First-principles data

| formula | space group | theory | remark | result |
|---|---|---|---|---|
| Mn3Ti3O8 | P21/c | r2SCAN+U | - | density ρ 4.44 g cm⁻³; E_hull (compound itself excluded from the hull) 22 meV per atom |
| Bi2FeAlO6 | R3 | PBE | - | density ρ 8.07 g cm⁻³; E_hull (compound itself excluded from the hull) 72 meV per atom; cohesive energy 4.81 eV/atom |
| LaOI | P4/nmm | r2SCAN+rVV10 | - | density ρ 5.94 g cm⁻³; cohesive energy 5.95 eV/atom |
| Tm2Tc2O7 | Fd-3m | r2SCAN | 4f moments left out | magnetic moment per atom 0.00 μ_B/atom |
| AuSiP | R3m | PBE | - | average volume per atom 20.7 Å^3/atom |
| MoRe2Te4 | P-1 | PBE | - | formation energy per atom -0.18 eV/atom |
| Sr2MnOsO6 | I4/m | r2SCAN | - | magnetic moment per atom 0.00 μ_B/atom |
| Lu4Rh7Ge6 | Im-3m | PBE | - | formation energy per atom -0.92 eV/atom |